Computed values

| Compound | Symmetry | Functional | Ratio of absorption cross-section to particle volume for a small sphere suspended in water at wavelengths of 400 to 700 nm [μm²/μm³] | Ratio of absorption cross-section to particle volume for a small sphere suspended in water at wavelengths of 700 to 1350 nm [μm²/μm³] |
|---|---|---|---|---|
| LaCuAuSn2 | P4/nmm | r²SCAN | 16 | 6.0 |